Simulation summary

| Formula | Space group | Case | Theory | Ionisation energy [eV] |
|---|---|---|---|---|
| (010) AuCdKS2 surface | P2/c, #13 | 5.3 Å film | r2SCAN | 4.96 |
| K2LiScCl6 | I4/m | (100) surface, 3.4 Å film | r2SCAN+rVV10 | 6.74 |